When the band of the symmetric N-C stretch of CH3 bonded to N (one mode per cell) at the reacting site after the step SiMe3* → SiMe2* + Me* (earlier: SiMe3(NMe2) dissociates at its bond to NMe2) on pristine Ru(0001) (1.0 nm² surface cell) is calculated with PBEsol (remark: not checked against measurements; the product may have lower forms), the infrared intensity I<sub>⊥</sub> (per cell, field perpendicular to the surface plane) is 3.3 km/mol. We ran rev-vdW-DF2 on r2SCAN+rVV10 geometries on the reaction Al-O + NH3 → Al-NH2 + H-O of one molecule with one Al-O bond in a-Al<sub>3</sub>O<sub>3</sub>N (one typical 1.98 Å Al–O bond, bonded neighbours: 3 O and 2 N for the target Al, 3 Al for the outgoing O, whose back-bonds lie at 88° and 123° to the bond) (remark: the same calculation in r2SCAN+rVV10 missed its lab check on reaction energies; a learned potential made the glass; other bonds change too; the search is unsure in glasses with a metal) and found that its energy of the product minus that of the free molecule plus the empty glass is 2.57 eV. We ran rev-vdW-DF2 on subsurface silicon occupying an interstitial position in Pt(111) (Si: 2.1 at./nm², strongest-binding site ≤ 2.15 Å deep) (remark: metastable, as a structure with a displaced host atom lies lower) and found that its largest shift in a host atom's position is 0.76 Å and its host deformation energy is 2.60 eV. We ran r2SCAN+rVV10//rev-vdW-DF2 on AlH<sub>3</sub>(N(CH<sub>3</sub>)<sub>3</sub>)* dissociation to AlH<sub>3</sub>* and N(CH<sub>3</sub>)<sub>3</sub>* on a molybdenum (110) surface precovered with 8.0 Cl nm⁻² (supercell area of 1.12 nm²) (remark: the same calculation in rev-vdW-DF2 missed its lab check on clean surfaces' barriers; the barrier may be too high, as the path starts above the reactants' lowest state; the layer rearranges into a higher form than its reference, and a lower one may exist; only an estimate, as no saddle converged) and found that its apparent activation barrier, referenced to the gas-phase reactant is 0.38 eV. When an O atom (neighbours In at 2.11 Å (which has 5 O), In at 2.16 Å (5 O), In at 2.26 Å (5 O), In at 2.52 Å (6 O)) in amorphous In-Ga-Zn-O (In:Ga:Zn = 3:1:1) (non-defective cell, melt-quench realization 8, spectrum broadened by 1 eV, photon energies calibrated using the experimental ZnO peak) is calculated with LAK with a full core hole on r2SCAN geometries (remark: not checked against measurements; a learned potential made the glass), the O K-edge XANES peak height (absolute cross section, peak 1 of 4) is 1.04 Mb, the σ<sub>peak</sub> (O K-edge, 2nd of 4 peaks) is 0.53 Mb, the O K-edge absorption cross section at the 3rd of 4 peaks is 0.79 Mb and the oxygen K-edge X-ray absorption cross section at peak 4 of 4 is 0.35 Mb. When the reaction CH3* + H* → CH4(g) (recombinative desorption) at two bonded surface atoms (Ga-CH3 and Sb-H) on otherwise uncovered (110) surface of GaSb (1.58 nm² supercell) is calculated with r2SCAN+rVV10, the ΔE<sub>ZPE</sub> of activation is -0.05 eV and the zero-point vibrational energy (ZPVE) correction to the reaction energy for forming the separated products is 0.06 eV. When a Zn atom (bonded to 2 C, and to O of the surface) of intact adsorbed ZnEt2 on fluorinated m-HfO<sub>2</sub>(001) with 7.6 bridging F/nm² (at a coverage of 0.95/nm²) is calculated with HSE06 ΔSCF on r2SCAN+rVV10 geometries (remark: its lab check passed, but had no case like this; one of several forms of this termination; the surface is metastable, as it has a lower form; its calibration, in a metal, may not carry over), the Zn 2p3/2 binding energy (referenced to the vacuum level of the adsorbate-free surface, calibrated to one measured line) is 1027.32 eV. We ran LDA on r2SCAN+rVV10 geometries on a short-circuited TiN(111)/Al<sub>0.67</sub>Sc<sub>0.33</sub>N(0001)/TiN(111) capacitor with a wurtzite film and Ti-terminated electrodes (8 cation planes thick, ordered alloy with zigzag chains of the rarer cation, rock-salt TiN strained to fit the film, abrupt single-domain model, with Hf in place of all the outermost cations at its top interface, at the top electrode) (remark: the same calculation in r2SCAN+rVV10 missed its lab check; the electrode is strained by up to 5.6%; includes any change in the interface's bonding) and found that its switching-induced shift of the electron injection barrier (P away from minus toward the electrode) is -0.13 eV. We ran DD-r2SCAN on an iridium atom occupying a gallium lattice site in monoclinic Ga<sub>2</sub>O<sub>3</sub> (Ga site in a shell of 6 O, mean radius 2.00 Å, charge states +2 and +1 with net moments of 2 μB and 1 μB respectively) (remark: the host also self-traps holes; such values missed their lab check) and found that its photon energy of vertical emission on hole capture at charge +1, if radiative is 0.81 eV and its vertical valence-band-to-defect transition energy, initial charge +2 is 2.45 eV. When an Al atom (bonded to 3 O at 1.86 to 1.90 Å and 1 Zr at 3.03 Å; 1.7 Å from the defect's centre; 1.7 Å into the amorphous Al2O3 from the interface) at an O vacancy (charge -1; spin moment 1 μB; 0.1 Å into the amorphous Al2O3 from the interface) in a stack of a-ZrO<sub>2</sub>-coated a-Al<sub>2</sub>O<sub>3</sub> is calculated with PBEsol ΔSCF on HSE06 geometries (remark: atoms' shifts narrowly missed their lab check; one small model of the interface; the frozen core made Al's shifts 12% off in test molecules), the Al 2p initial-state shift with respect to the average binding energy in the interior of the amorphous Al<sub>2</sub>O<sub>3</sub> without the defect is -0.36 eV and the screening contribution to the Al 2p binding-energy shift with respect to the average inside the a-Al<sub>2</sub>O<sub>3</sub> without the defect is -0.97 eV. When a pair made of a zirconium atom occupying an indium lattice site and interstitial fluorine in bixbyite In<sub>2</sub>O<sub>3</sub> (Ia-3, no. 206) (charge +1, spin 1/2, on the In site with 6 O at a mean 2.19 Å, about C1 symmetry, nucleus: O with 4 In at 2.13 to 2.23 Å, 2.62 Å from the atom with the most spin) is calculated with r2SCAN on HSE06 geometries (remark: a lower, rearranged state exists; in a test radical the isotropic part was over 25% off the all-electron value), the isotropic part of the ¹⁷O hyperfine tensor is -16.8 MHz and the A<sub>dip</sub>(¹⁷O) (A∥ = A<sub>iso</sub> + 2A_dip) is -17.4 MHz. When an osmium atom occupying an iridium lattice site in IrO<sub>2</sub> (P4<sub>2</sub>/mnm, no. 136) (chemical potentials bounded by the elemental phases or spontaneous vacancy formation, competing compounds not considered) is calculated with optB86b-vdW on r2SCAN geometries (remark: not checked against measurements), the dissolution energy of Os from bulk Os (Ir-rich) is -0.56 eV and the dissolution energy of Os from bulk Os (O-rich) is -3.40 eV.